orthorhombic KNiF$_{5}$ in Pna2$_{1}$ | r²SCAN | energy of formation -2.19 eV per atom
tetragonal BeGaBO$_{4}$ in I$\bar{4}$ | r²SCAN | energy of formation -2.50 eV per atom